DFT results

At the r2SCAN+rVV10 level, the reaction O-InMe(dmp)* + H2O → O-In(OH)(dmp)* + CH4 (co-reactant's ligand exchange; following O-H* + InMe2(dmp) → O-InMe(dmp)* + CH4; the grafted In is bonded to two O of the surface; dmp = 3-dimethylaminopropyl) on amorphous InGaZnO4 with a surface OH density of 6.9 nm⁻² (1.16 nm² cell) (remark: one patch of a glass that a learned potential made) shows a TS bond length of the new H-C bond of 1.49 angstrom, a TS bond length of the new In-O bond of 2.23 angstrom, a saddle-point distance R(O···H) of the bond broken in the reaction of 1.18 angstrom, a saddle-point distance R(In···C) of the bond broken in the reaction of 2.52 angstrom and a saddle-point imaginary-mode frequency (lower bound) of 1111 cm^-1.
According to rev-vdW-DF2, the band of the Mo-O stretch of O bonded to Mo (one mode per cell) at the reacting site after the step MoO2Cl2 → MoO2Cl* + Cl* on clean silicon (100) surface with p(2×2) dimer buckling (1.2 nm² cell) (remark: not checked against measurements; the product may have lower forms) has an IR intensity per cell with the field normal to the surface of 68 km/mol.
At the r2SCAN+rVV10 level, a Si atom (in a molecule with no bond to the surface; bonded to 3 O and C) of intact adsorbed (3-aminopropyl)triethoxysilane on amorphous SiO2 with 4.1 OH groups/nm² (coverage 0.69 per nm²) (remark: one small patch, and a learned potential made the glass; the surface is metastable, as it has a lower form) shows a smallest bond length d(Si–O) of 1.62 angstrom, a maximum bond distance r_max(Si–O) of 1.67 angstrom, an interatomic distance between bonded Si and C atoms of 1.85 angstrom and a z − z(top heavy atom of the adsorbate-free surface) of 1.3 angstrom.
At the ωB97X-D3(BJ) level, the transition state of the gas-phase oxidative addition Rh(CH2CHCH2)(CO) + NH3 → RhH(CH2CHCH2)(NH2)(CO) (singlet path) shows an absolute value of the imaginary frequency of 837 cm^-1 and a Hirshfeld group charge Q of the atoms originating from the first reactant of 0.15 e.
According to r2SCAN+rVV10, a freestanding (111)-oriented monoclinic ZrO2 (P21/c) thin film with a thickness of 5 cation layers (with 2 × (O replaced by NH) on each face per 49 Å² cell) (remark: not checked against measurements) has an average metal–nitrogen bond distance for surface N bonded to 4 cations of 2.15 angstrom, a mean Bader charge of 4-coordinate nitrogen at the surface of -1.69 e, a mean cation–NH2 bond distance for 2-fold coordinated NH2 at the surface of 2.33 angstrom, a mean net Bader charge of NH2 bridging 2 cations at the surface of -0.65 e, an average metal–oxygen bond distance for surface O bonded to 2 cations of 2.02 angstrom and a mean Bader charge of 2-coordinate oxygen at the surface of -1.29 e.
According to HSE06-D3//r2SCAN+rVV10, O adatom on clean MgO(100) (coverage 0.71 per nm²) (remark: not checked against measurements) has an E_ads (negative for stable adsorption) of -2.02 eV and an energy of adsorption from half an isolated O2 molecule of 0.69 eV.
According to r²SCAN, Zn at the [0001] Σ13 (31-40) symmetric tilt grain boundary in hcp Ru (substituting on the most open Ru site, one solute atom per 0.83 nm²) (remark: this method missed its lab check) has an E_seg relative to a substitutional site in bulk Ru (negative if bound) of -0.70 eV.
At the r2SCAN+rVV10 level, initially adsorbate-free monoclinic HfO2(-111) after uptake of 6.9 HCl per nm² (1.31 nm² cell) (remark: a rebuilt layer, which a real surface needn't reach) shows a mean net atomic charge (Bader) before modification, surface O that gains 1 added H neighbors of -1.38 e, a Q_Bader (mean, after modification) of surface O bonded to 1 added H of -1.35 e, a starting mean length of the surviving O–Hf back bonds at surface O to which 1 added H will be bonded of 2.179 angstrom and an avg. O-Hf back bond length, modified surface, intact bonds, surface O with 1 added H of 2.229 angstrom.
According to harmonic transition-state theory on optB88-vdW//rev-vdW-DF2, Al(CH3)3* dissociation into Al(CH3)2* and CH3* on Br-precovered Mo(110) (5.3 Br/nm²) (1.12 nm² cell) (remark: the same calculation in rev-vdW-DF2 missed its lab check on clean surfaces' barriers; the layer rearranges into a higher form than its reference, and a lower one may exist; may be too fast, as any rise to the separated fragments isn't counted) has a common logarithm of the reaction probability per surface collision from the gas phase at 300 °C, layer blocking not included of -0.2.
According to r2SCAN+rVV10, the reaction Ti(NMe2)4 → C8H23N4Ti* + H* (by C-H scission; Ti(NMe2)4 = tetrakis(dimethylamido)titanium) on bare tungsten(110) (1.13 nm² cell) has a C–H separation at the saddle point for the bond that breaks of 1.47 angstrom, a minimum possible magnitude of the transition state's imaginary frequency of 1107 cm^-1 and a zero-point correction to the activation energy measured from the separated reactants of -0.08 eV.
At the transition-state theory on r2SCAN+rVV10 (no better than guessing on published processes) level, the initial uptake of (2,4-dimethylpentadienyl)(ethylcyclopentadienyl)ruthenium after the inhibitor butanal (100 Pa; a layer with a one-molecule gap in each cell wherever it stays) on bare TiN(100) versus amorphous Si3N4 with 4.3 NH2 and 4.3 NH per nm² (precursor at 10 Pa) (remark: this method missed its lab check on sticking probabilities; first steps on ideal surfaces, not a film's selectivity; one patch of a glass that a learned potential made; the limits are for a further step that takes 1 s or no time; the slab has a lower form; this approach missed its lab check on selectivity; uptake on Si3N4 may be too low; uptake on TiN(100) may be too low) shows a lower-bound estimate of the decadic logarithm of the uptake-rate ratio of TiN(100) to Si3N4 at 150 °C of -45.3 and an upper limit of lg(R_TiN(100)/R_Si3N4) at T = 150 °C of -37.6.
According to r²SCAN, an O vacancy (charge +1; the missing O was bonded to 4 Zn; nearest metals Zn at 2.0 Å, Zn at 2.0 Å, Zn at 2.1 Å, Zn at 2.2 Å and Zn at 2.8 Å) in amorphous Ga-Zn oxide (Ga:Zn = 1:5) (remark: not checked against measurements; a learned potential made the glass; it may ionize in a larger cell; this form is never the stable one in HSE06) has a standard deviation σ of the entire In, Ga and H hyperfine pattern in ESR of 2.9 mT, a square root of the second central moment of the full EPR spectrum due to In, Ga and H hyperfine interactions without the nucleus contributing most of 1.4 mT and a fractional spin participation ratio in a supercell of approximately 150 atoms of 0.166.
According to transition-state theory on r2SCAN+rVV10, the reaction Si-H + HCl → Si-Cl + H2 of one molecule with one Si-H bond in hydrogenated amorphous silicon carbonitride (SiCN:H) with 39% H (modelled as Si36N22C28H54) (at one 1.49 Å bond picked for a low transition state, with the attacked Si bonded to 1 H, 1 N and 2 C, and the leaving H to 1 Si) (remark: not checked against measurements; the glass is a bond-switching model; no tunnelling or back reaction) has a log10 prefactor (s⁻¹, incl. ZPE term, 900 °C) of 12.8.
At the LDA level, Pca21-phase ZrO2 doped with 3.12% La and 3.12% Ga (cation-site basis) and containing 1.56% compensating O vacancies (O-site basis) (stress-free, one quasi-random Zr30LaGaO63 cell) (remark: not checked against measurements) shows an average high-frequency dielectric constant ε_∞ of 5.48.
According to r2SCAN+rVV10, Al(acac)3 precursor on hydroxylated α-Al2O3(0001) (bridging OH density 15.3 per nm²) (coverage 0.73 per nm², intact) has a surface distortion energy of 0.11 eV, a ΔE_def of the adsorbate of 0.46 eV, an interaction energy between the distorted adsorbate and distorted surface of -1.55 eV and a nonlocal dispersion contribution to the adsorption energy of -0.86 eV.
At the HSE06 level, Cu on Sc's site in cubic Sc2O3 (Ia-3) (on the 8a site with 6 O neighbours at a mean 2.12 Å) (remark: a charge may not be stable; the carriers may be the host's own; this method missed its lab check) shows a highest thermodynamically stable charge state of 2 e.
According to r2SCAN ΔSCF on r2SCAN+rVV10 geometries, an N atom (bonded to 2 C and Zr, and to Ru of the surface; one of 2 alike) of intact adsorbed ZrCp(NMe2)3 on pristine RuAl(110) (coverage 1.00 per nm²) (remark: its lab check passed, but had no case like this) has a N 1s core-level binding energy (CLBE, Fermi-level reference, aligned to one measured peak) of 398.66 eV.
At the scalar-relativistic LDA level, an isolated pair of neutral Zn and Sr atoms (lowest electronic state found, relative to the separate atoms) (remark: not checked against measurements) shows an E_int at R = 3.25 Å of -0.189 eV and an E_int at R = 3.5 Å of -0.230 eV.
At the B2GP-PLYP-D3(BJ)//ωB97X-D3(BJ) level, the gas-phase dissociation SiMe2(nPr) → SiMe2 + nPr (remark: not checked against measurements) shows an energy required to break the bond at T = 0 K of 2.53 eV.
According to harmonic transition-state theory on RPBE//rev-vdW-DF2, Mo(NH)Cl(ad) → Mo(NH)(ad) + Cl(ad) on β-Mo2N(001) (Mo/N-terminated) has a log10 k_fwd (s⁻¹) at 200 °C of 0.2, a log10 k_fwd (s⁻¹) at 300 °C of 2.3 and a log10 k_fwd (s⁻¹) at 400 °C of 3.8.
At the r2SCAN-D4//ωB97X-D3(BJ) level, the gas-phase dissociative electron attachment e⁻ + GaMe2(SiCl3) → GaMe(SiCl3)⁻ + CH3 (remark: not checked against measurements) shows a minimum energy thermochemically required for the reaction at 0 K of 0.74 eV.
At the r2SCAN+rVV10 level, the ligand transfer F* + HI → I* + HF, which hands I to a top Ga atom (originally bonded to 3 F and 2 O) on fluorinated β-Ga2O3(010) with 11.6 F/nm² (1.37 nm² cell) (remark: not checked against measurements; the surface is metastable, as it has a lower form) shows an adsorption energy before reaction (negative if bound) of -0.77 eV, an energy change from the separated reactants to the products as adsorbed, desorption not included of -1.34 eV and a ΔE (separated reactants → separated products, most stable surface structure found) of -0.74 eV.